Relaxed structures from a DFT study of a free-standing 1.28 nm diameter [100] nanowire of TiAl (P4/mmm); indices of the four-atom cell, 32 atoms per repeat

They can include metastable forms, forms that only their symmetry keeps from distorting, and reference structures, such as a clean host or a free molecule. Many lattices were held, and may come from another functional.

A wire (16 Al and 16 Ti atoms), relaxed in PBEsol:
32
Lattice="3.9766 0 0 0 22.8 0 0 -11.4 19.7454" pbc="T F F"
Al 0 4.76 4.893
Al 1.988 6.641 4.893
Al 1.988 2.807 4.965
Al 0 8.593 4.965
Ti 0 2.802 6.781
Ti 1.988 8.598 6.781
Ti 1.988 4.738 6.941
Ti 0 6.662 6.941
Ti 1.988 0.935 6.958
Ti 0 10.466 6.958
Al 0 0.82 8.859
Al 1.988 2.75 8.892
Al 0 4.698 8.909
Al 1.988 6.702 8.909
Al 0 8.65 8.892
Al 1.988 10.58 8.859
Ti 1.988 0.829 10.826
Ti 0 10.571 10.826
Ti 1.988 4.716 10.863
Ti 0 6.684 10.863
Ti 0 2.739 10.955
Ti 1.988 8.661 10.955
Al 0 4.713 12.846
Al 1.988 6.687 12.846
Al 0 0.857 12.852
Al 1.988 2.702 12.921
Al 0 8.697 12.921
Al 1.988 10.543 12.852
Ti 1.988 4.761 14.717
Ti 0 6.639 14.717
Ti 0 2.866 14.786
Ti 1.988 8.534 14.786

A wire (16 Al and 16 Ti atoms), relaxed in r2SCAN:
32
Lattice="3.9766 0 0 0 22.8 0 0 -11.4 19.7454" pbc="T F F"
Al 0 4.736 4.9
Al 1.988 6.663 4.9
Al 1.988 2.762 4.978
Al 0 8.638 4.978
Ti 0 2.759 6.792
Ti 1.988 8.641 6.792
Ti 1.988 0.844 6.946
Ti 1.988 4.732 6.916
Ti 0 6.668 6.916
Ti 0 10.556 6.946
Al 0 0.753 8.853
Al 1.988 2.705 8.882
Al 0 4.693 8.9
Al 1.988 6.707 8.9
Al 0 8.695 8.882
Al 1.988 10.647 8.852
Ti 1.988 0.748 10.82
Ti 0 10.652 10.82
Ti 0 2.703 10.931
Ti 1.988 4.71 10.868
Ti 0 6.69 10.868
Ti 1.988 8.697 10.931
Al 0 0.832 12.864
Al 1.988 2.669 12.921
Al 0 4.687 12.858
Al 1.988 6.713 12.858
Al 0 8.731 12.921
Al 1.988 10.569 12.864
Ti 1.988 4.742 14.72
Ti 0 6.658 14.721
Ti 0 2.81 14.814
Ti 1.988 8.59 14.814

A wire (16 Al and 16 Ti atoms, net moment 1.1 μB), relaxed in r2SCAN:
32
Lattice="3.9766 0 0 0 22.8 0 0 -11.4 19.7454" pbc="T F F"
Al 1.988 2.86 4.885
Al 0 4.758 4.907
Al 1.988 6.64 4.905
Al 0 8.541 4.875
Ti 0 2.751 6.735
Ti 1.988 8.66 6.717
Ti 1.988 0.876 6.876
Ti 1.988 4.737 6.936
Ti 0 6.67 6.938
Ti 0 10.503 6.89
Al 0 0.775 8.813
Al 1.988 10.618 8.804
Al 1.988 2.707 8.874
Al 0 4.659 8.908
Al 1.988 6.74 8.91
Al 0 8.684 8.873
Ti 1.988 0.718 10.833
Ti 0 10.65 10.827
Ti 1.988 4.683 10.879
Ti 0 6.712 10.866
Ti 0 2.66 10.955
Ti 1.988 8.756 10.973
Al 0 0.793 12.911
Al 0 4.71 12.86
Al 1.988 6.712 12.862
Al 1.988 10.617 12.918
Al 1.988 2.63 12.959
Al 0 8.751 12.967
Ti 1.988 4.743 14.752
Ti 0 6.659 14.784
Ti 0 2.84 14.863
Ti 1.988 8.587 14.871
